Relaxed structures from a DFT study of interstitial Na at the 30° Shockley partial in C (Fd-3m)

They can include metastable forms and reference structures, such as a clean host or a free molecule. Learned potentials proposed many of the starting structures, and made any amorphous part.

The defect in the dipole's cell (C576Na, charge -1), relaxed in r2SCAN:
577
Lattice="13.4648 -12.3769 0.6472 12.7765 12.3769 -0.4994 0 0 10.0687" pbc="T T T"
C 7.862 4.352 -0.153
C 7.865 5.909 -0.16
C 10.814 3.85 -0.054
C 15.178 3.863 -0.052
C 16.618 4.386 -0.085
C 16.61 5.915 -0.09
C 9.338 6.423 -0.094
C 18.055 6.433 -0.133
C 9.358 7.972 -0.065
C 9.402 1.782 -0.023
C 13.771 1.802 0.002
C 10.847 2.309 -0.018
C 12.268 4.367 -0.044
C 12.259 5.908 -0.048
C 13.713 6.422 -0.047
C 13.724 7.962 -0.028
C 10.83 8.482 -0.023
C 15.173 8.472 -0.04
C 10.88 10.027 0.035
C 15.197 10.011 -0.002
C 12.343 10.544 0.048
C 8.115 -0.292 0.132
C 9.506 0.237 0.074
C 8.141 -1.854 0.204
C 18.402 -4.35 0.313
C 6.736 -3.941 0.31
C 6.735 -2.455 0.302
C 5.281 -4.428 0.372
C 19.915 -3.876 0.447
C 3.853 -1.859 0.471
C 20.078 -2.44 0.625
C 3.886 -0.28 0.564
C 2.506 0.252 0.629
C 21.479 -1.886 0.745
C 2.63 1.817 0.746
C 25.886 -0.263 0.774
C 24.468 0.266 0.815
C 4.13 2.318 0.808
C 4.163 3.864 0.867
C 21.595 -0.213 0.982
C 21.672 2.389 0.997
C 21.684 3.912 1.007
C 5.646 4.356 0.984
C 20.236 1.902 1.117
C 8.611 3.837 1.147
C 18.787 4.41 1.101
C 18.783 5.93 1.1
C 7.142 6.411 1.081
C 6.026 -0.436 1.202
C 7.183 1.744 1.158
C 15.944 1.812 1.233
C 8.639 2.292 1.19
C 17.372 2.344 1.183
C 13.002 3.854 1.222
C 17.349 3.88 1.16
C 10.074 4.361 1.186
C 14.448 4.372 1.21
C 10.069 5.906 1.181
C 14.439 5.909 1.205
C 11.533 6.421 1.209
C 15.886 6.424 1.183
C 11.549 7.965 1.234
C 15.891 7.956 1.196
C 13.009 8.479 1.245
C 14.572 -0.255 1.318
C 18.898 -0.222 1.302
C 11.655 0.251 1.327
C 16.002 0.268 1.285
C 11.591 1.794 1.263
C 13.034 2.314 1.252
C 13.048 10.023 1.291
C 14.5 10.538 1.287
C 11.752 -10.541 1.392
C 13.209 -10.026 1.391
C 13.241 -8.483 1.431
C 14.704 -7.972 1.447
C 11.788 -4.375 1.447
C 13.233 -3.858 1.434
C 13.196 -2.317 1.399
C 17.628 -2.309 1.449
C 10.285 -1.816 1.413
C 14.638 -1.799 1.385
C 10.225 -0.272 1.357
C 7.346 0.202 1.351
C 10.352 -7.958 1.47
C 10.354 -6.426 1.478
C 14.715 -6.428 1.463
C 11.801 -5.912 1.458
C 16.181 -5.916 1.494
C 16.174 -4.368 1.478
C 8.885 -3.882 1.493
C 17.643 -3.85 1.518
C 8.859 -2.345 1.461
C 6.009 -1.909 1.55
C 19.122 -1.809 1.539
C 20.233 0.438 1.528
C 19.126 -6.459 1.631
C 7.456 -5.936 1.556
C 7.45 -4.417 1.553
C 20.621 -4.431 1.731
C 4.558 -3.915 1.657
C 4.574 -2.392 1.673
C 22.115 -3.904 1.848
C 4.739 0.214 1.797
C 22.204 -2.352 1.942
C 1.788 -0.27 1.871
C 0.371 0.259 1.91
C 23.662 -1.833 1.972
C 23.767 -0.257 2.072
C 22.393 0.285 2.15
C 4.866 1.766 2.063
C 22.4 1.863 2.21
C 6.386 2.246 2.308
C 6.388 3.819 2.294
C 19.502 3.939 2.347
C 20.959 4.425 2.288
C 18.095 1.848 2.44
C 19.503 2.452 2.356
C 7.865 4.342 2.373
C 16.621 4.385 2.431
C 7.867 5.894 2.365
C 16.611 5.916 2.426
C 9.34 6.415 2.431
C 18.057 6.433 2.384
C 18.123 0.28 2.508
C 9.393 1.78 2.498
C 13.775 1.801 2.518
C 10.844 2.306 2.5
C 15.211 2.322 2.491
C 10.813 3.848 2.465
C 15.181 3.862 2.464
C 12.267 4.366 2.474
C 12.26 5.907 2.47
C 13.714 6.423 2.471
C 9.36 7.963 2.458
C 13.727 7.963 2.49
C 10.833 8.479 2.502
C 15.179 8.475 2.477
C 15.211 10.016 2.514
C 13.916 -10.549 2.637
C 12.456 -1.805 2.645
C 12.4 -0.261 2.592
C 16.728 -0.246 2.564
C 9.466 0.239 2.605
C 13.833 0.258 2.567
C 10.887 10.027 2.562
C 12.346 10.543 2.576
C 11.055 -10.01 2.679
C 15.388 -10.034 2.659
C 11.074 -8.472 2.71
C 15.426 -8.491 2.708
C 12.524 -7.964 2.7
C 12.53 -6.425 2.712
C 9.628 -5.917 2.749
C 13.984 -5.912 2.715
C 9.616 -4.387 2.739
C 13.972 -4.371 2.703
C 11.055 -3.865 2.705
C 15.428 -3.856 2.712
C 11.022 -2.325 2.672
C 15.392 -2.315 2.664
C 8.117 -1.835 2.725
C 16.848 -1.792 2.662
C 8.023 -0.301 2.66
C 16.901 -7.987 2.758
C 8.184 -6.436 2.791
C 16.914 -6.435 2.775
C 18.387 -5.927 2.846
C 18.389 -4.368 2.829
C 6.717 -3.899 2.831
C 6.701 -2.354 2.823
C 5.278 -4.419 2.89
C 19.871 -3.855 2.918
C 19.867 -2.271 2.9
C 3.889 -1.858 2.986
C 3.992 -0.3 3.068
C 2.554 0.247 3.129
C 21.428 -1.788 3.151
C 20.275 0.43 3.178
C 25.882 -0.262 3.307
C 24.467 0.268 3.346
C 2.642 1.812 3.258
C 4.136 2.31 3.321
C 21.598 -0.224 3.352
C 4.165 3.861 3.382
C 20.256 1.907 3.536
C 21.68 2.4 3.494
C 21.687 3.919 3.519
C 5.647 4.356 3.5
C 18.785 4.417 3.627
C 18.781 5.935 3.625
C 7.127 6.437 3.58
C 18.963 -0.208 3.745
C 7.161 1.736 3.686
C 8.632 2.285 3.712
C 17.37 2.345 3.703
C 8.606 3.832 3.668
C 13.002 3.855 3.738
C 17.348 3.883 3.679
C 10.072 4.358 3.706
C 14.447 4.373 3.725
C 10.068 5.904 3.701
C 14.438 5.909 3.721
C 11.532 6.42 3.728
C 15.884 6.425 3.699
C 15.89 7.955 3.714
C 14.568 -0.255 3.839
C 11.656 0.251 3.834
C 15.997 0.266 3.808
C 11.592 1.795 3.777
C 15.943 1.813 3.752
C 13.033 2.314 3.766
C 11.548 7.964 3.752
C 13.01 8.478 3.763
C 13.051 10.022 3.808
C 14.504 10.538 3.803
C 11.753 -10.539 3.914
C 13.209 -10.024 3.912
C 13.241 -8.482 3.95
C 13.195 -2.318 3.912
C 10.284 -1.816 3.923
C 14.638 -1.8 3.899
C 10.23 -0.271 3.863
C 7.269 0.201 3.937
C 10.354 -7.955 3.986
C 14.704 -7.971 3.965
C 10.355 -6.424 3.995
C 14.714 -6.427 3.981
C 11.801 -5.911 3.975
C 16.179 -5.916 4.012
C 11.787 -4.374 3.963
C 16.169 -4.367 3.996
C 8.885 -3.882 4.003
C 13.232 -3.858 3.95
C 17.637 -3.847 4.038
C 8.86 -2.345 3.972
C 17.607 -2.295 3.978
C 19.086 -1.748 4.024
C 19.121 -6.455 4.145
C 7.456 -5.935 4.065
C 7.45 -4.416 4.06
C 20.599 -4.371 4.225
C 4.554 -3.918 4.179
C 4.564 -2.399 4.21
C 5.984 -1.905 4.161
C 22.084 -3.874 4.345
C 22.118 -2.319 4.415
C 1.801 -0.27 4.378
C 4.659 0.22 4.381
C 0.384 0.259 4.417
C 23.616 -1.818 4.47
C 5.97 -0.433 4.526
C 23.702 -0.251 4.591
C 22.26 0.297 4.648
C 4.844 1.776 4.592
C 22.358 1.858 4.72
C 6.379 2.259 4.829
C 6.383 3.827 4.812
C 20.961 4.42 4.803
C 18.11 1.842 4.947
C 19.533 2.36 4.859
C 19.519 3.902 4.856
C 7.86 4.353 4.885
C 16.615 4.392 4.944
C 7.858 5.918 4.874
C 16.608 5.919 4.94
C 9.331 6.428 4.941
C 18.054 6.436 4.9
C 18.202 0.305 5.002
C 9.401 1.78 5.012
C 13.768 1.803 5.032
C 10.847 2.308 5.016
C 15.202 2.326 5.004
C 10.814 3.849 4.982
C 15.176 3.865 4.979
C 12.267 4.367 4.991
C 12.259 5.908 4.987
C 13.713 6.422 4.988
C 9.343 7.981 4.966
C 13.724 7.961 5.007
C 10.821 8.485 5.011
C 15.174 8.472 4.995
C 15.199 10.011 5.034
C 12.388 -0.261 5.106
C 16.754 -0.24 5.065
C 9.506 0.236 5.108
C 13.818 0.258 5.081
C 10.862 10.029 5.065
C 12.337 10.546 5.082
C 13.921 -10.549 5.151
C 11.039 -10.018 5.196
C 15.392 -10.035 5.175
C 11.067 -8.476 5.227
C 15.427 -8.491 5.223
C 12.52 -7.966 5.217
C 12.527 -6.426 5.23
C 13.982 -5.913 5.232
C 13.967 -4.371 5.219
C 11.052 -3.864 5.221
C 15.421 -3.855 5.228
C 11.016 -2.325 5.186
C 15.378 -2.311 5.177
C 8.14 -1.854 5.238
C 12.447 -1.805 5.158
C 16.831 -1.787 5.179
C 8.115 -0.293 5.167
C 16.901 -7.988 5.274
C 8.181 -6.434 5.308
C 16.912 -6.435 5.291
C 9.626 -5.917 5.266
C 9.613 -4.385 5.255
C 18.378 -4.359 5.343
C 6.736 -3.94 5.344
C 6.735 -2.454 5.336
C 18.383 -5.923 5.362
C 5.281 -4.427 5.406
C 19.853 -3.827 5.423
C 19.844 -2.247 5.382
C 3.855 -1.859 5.506
C 3.887 -0.28 5.599
C 21.376 -1.771 5.662
C 2.508 0.252 5.665
C 25.885 -0.263 5.808
C 24.467 0.266 5.845
C 2.631 1.817 5.781
C 4.131 2.319 5.843
C 21.51 -0.216 5.906
C 4.162 3.866 5.902
C 21.667 2.395 6.022
C 21.682 3.916 6.039
C 5.645 4.361 6.018
C 20.225 1.92 6.126
C 18.783 4.42 6.132
C 18.781 5.936 6.134
C 7.12 6.451 6.095
C 6.027 -0.436 6.237
C 7.182 1.745 6.192
C 8.639 2.293 6.224
C 17.358 2.368 6.203
C 8.608 3.841 6.18
C 17.341 3.893 6.183
C 10.072 4.363 6.219
C 14.447 4.374 6.242
C 10.065 5.911 6.214
C 14.438 5.91 6.238
C 11.529 6.424 6.242
C 15.885 6.426 6.216
C 15.891 7.956 6.23
C 14.554 -0.252 6.34
C 18.867 -0.186 6.294
C 15.976 0.276 6.305
C 11.59 1.795 6.297
C 15.933 1.822 6.257
C 13.032 2.315 6.284
C 13.001 3.855 6.256
C 11.543 7.968 6.265
C 13.005 8.48 6.278
C 13.042 10.024 6.323
C 14.497 10.538 6.321
C 11.752 -10.541 6.425
C 13.209 -10.026 6.425
C 13.182 -2.317 6.423
C 10.284 -1.816 6.447
C 14.611 -1.799 6.406
C 10.223 -0.272 6.39
C 7.346 0.203 6.386
C 11.652 0.252 6.36
C 13.241 -8.483 6.466
C 10.351 -7.957 6.504
C 14.703 -7.972 6.482
C 10.353 -6.426 6.512
C 14.712 -6.428 6.498
C 11.799 -5.912 6.492
C 16.175 -5.916 6.529
C 11.784 -4.375 6.48
C 16.161 -4.368 6.512
C 8.885 -3.882 6.527
C 13.227 -3.859 6.466
C 8.859 -2.345 6.495
C 17.569 -2.295 6.481
C 19.043 -1.746 6.507
C 20.204 0.448 6.472
C 7.456 -5.933 6.59
C 7.45 -4.415 6.588
C 17.62 -3.843 6.551
C 6.01 -1.909 6.585
C 19.118 -6.447 6.662
C 20.587 -4.352 6.745
C 4.559 -3.915 6.691
C 4.575 -2.392 6.708
C 4.739 0.215 6.832
C 22.075 -3.868 6.859
C 22.104 -2.323 6.928
C 1.787 -0.269 6.905
C 0.369 0.26 6.943
C 23.615 -1.822 6.978
C 23.745 -0.256 7.084
C 22.364 0.28 7.133
C 4.866 1.767 7.097
C 22.39 1.859 7.228
C 6.386 2.248 7.341
C 6.386 3.825 7.326
C 20.957 4.426 7.321
C 18.063 1.886 7.444
C 19.491 2.464 7.37
C 19.498 3.945 7.376
C 7.861 4.354 7.398
C 7.859 5.918 7.388
C 18.057 6.434 7.419
C 18.051 0.357 7.469
C 9.392 1.78 7.531
C 10.844 2.307 7.534
C 15.205 2.327 7.523
C 10.812 3.85 7.498
C 15.178 3.865 7.497
C 12.267 4.367 7.508
C 16.618 4.39 7.463
C 12.258 5.909 7.503
C 16.61 5.918 7.46
C 9.332 6.429 7.455
C 13.713 6.423 7.504
C 9.345 7.982 7.482
C 13.725 7.964 7.523
C 10.821 8.486 7.527
C 15.178 8.475 7.51
C 15.21 10.016 7.547
C 12.397 -0.26 7.625
C 16.677 -0.225 7.569
C 9.466 0.239 7.639
C 13.826 0.26 7.599
C 13.771 1.803 7.551
C 10.862 10.031 7.582
C 12.332 10.546 7.599
C 13.915 -10.549 7.671
C 11.049 -10.013 7.708
C 15.387 -10.033 7.694
C 11.07 -8.475 7.743
C 15.425 -8.49 7.743
C 12.521 -7.965 7.734
C 12.527 -6.426 7.747
C 13.98 -5.913 7.75
C 13.964 -4.373 7.736
C 11.054 -3.865 7.74
C 15.41 -3.854 7.742
C 11.02 -2.325 7.706
C 15.342 -2.309 7.676
C 12.452 -1.804 7.678
C 16.756 -1.791 7.673
C 8.024 -0.301 7.695
C 16.9 -7.985 7.792
C 8.183 -6.436 7.825
C 16.911 -6.432 7.81
C 9.627 -5.917 7.784
C 9.616 -4.387 7.773
C 8.118 -1.835 7.76
C 18.381 -5.918 7.88
C 5.278 -4.419 7.925
C 18.373 -4.353 7.863
C 6.717 -3.898 7.866
C 6.702 -2.354 7.858
C 19.761 -2.238 7.874
C 19.834 -3.812 7.952
C 3.888 -1.858 8.02
C 3.991 -0.3 8.103
C 20.25 0.449 8.082
C 21.402 -1.783 8.188
C 2.553 0.248 8.163
C 25.873 -0.262 8.335
C 21.589 -0.213 8.324
C 2.642 1.813 8.292
C 24.453 0.267 8.372
C 4.136 2.312 8.355
C 4.166 3.864 8.416
C 20.243 1.899 8.541
C 21.673 2.391 8.52
C 5.647 4.361 8.533
C 18.788 -0.173 8.614
C 21.684 3.913 8.551
C 7.129 6.446 8.607
C 7.161 1.738 8.718
C 8.632 2.288 8.743
C 17.361 2.355 8.733
C 8.605 3.837 8.697
C 17.345 3.886 8.714
C 10.071 4.361 8.735
C 18.785 4.413 8.662
C 10.066 5.909 8.73
C 18.782 5.932 8.661
C 15.884 6.424 8.734
C 15.889 7.954 8.749
C 18.8 -1.639 8.767
C 15.983 0.275 8.838
C 11.592 1.795 8.812
C 15.936 1.818 8.786
C 13.033 2.315 8.802
C 13.002 3.855 8.773
C 14.448 4.373 8.76
C 14.438 5.909 8.756
C 11.53 6.423 8.759
C 11.545 7.967 8.781
C 13.008 8.479 8.793
C 13.045 10.022 8.837
C 14.501 10.538 8.833
C 11.746 -10.541 8.945
C 13.205 -10.026 8.945
C 14.626 -1.796 8.934
C 10.231 -0.271 8.899
C 14.561 -0.252 8.874
C 11.657 0.252 8.87
C 13.239 -8.483 8.984
C 10.351 -7.958 9.02
C 14.702 -7.971 9
C 10.354 -6.426 9.03
C 14.713 -6.427 9.016
C 11.8 -5.912 9.01
C 16.177 -5.912 9.046
C 11.786 -4.375 8.999
C 16.166 -4.362 9.03
C 8.886 -3.883 9.039
C 13.231 -3.858 8.986
C 8.861 -2.345 9.008
C 13.191 -2.316 8.95
C 17.522 -2.273 8.951
C 10.286 -1.816 8.959
C 7.269 0.202 8.971
C 7.456 -5.936 9.1
C 7.451 -4.417 9.095
C 17.627 -3.827 9.065
C 19.123 -6.447 9.177
C 4.554 -3.919 9.214
C 4.564 -2.399 9.244
C 5.984 -1.905 9.195
C 20.601 -4.362 9.263
C 22.089 -3.873 9.379
C 1.798 -0.271 9.41
C 4.659 0.221 9.415
C 0.378 0.259 9.449
C 22.139 -2.329 9.465
C 23.622 -1.823 9.505
C 5.97 -0.433 9.56
C 23.702 -0.254 9.621
C 4.844 1.776 9.626
C 22.27 0.302 9.692
Na 20.218 -0.678 9.788
C 22.356 1.856 9.756
C 6.384 3.827 9.844
C 20.961 4.412 9.838
C 6.379 2.26 9.861
C 19.531 2.336 9.897
C 19.521 3.889 9.892
C 18.175 0.312 10.021
C 18.103 1.839 9.982
C 15.206 2.324 10.044
C 12.393 -0.261 10.146
C 16.753 -0.241 10.103
C 13.824 0.258 10.121
C 13.919 -10.549 10.184
C 11.037 -10.018 10.229
C 15.391 -10.035 10.208
C 11.019 -2.324 10.225
C 15.383 -2.307 10.221
C 12.453 -1.804 10.199
C 16.834 -1.786 10.211
C 11.066 -8.477 10.261
C 15.427 -8.49 10.257
C 12.52 -7.966 10.252
C 16.903 -7.986 10.308
C 8.181 -6.438 10.342
C 12.528 -6.426 10.264
C 16.917 -6.432 10.325
C 9.626 -5.919 10.301
C 13.983 -5.912 10.267
C 9.614 -4.386 10.291
C 13.971 -4.37 10.255
C 11.053 -3.865 10.258
C 15.425 -3.852 10.265
C 18.391 -5.918 10.396
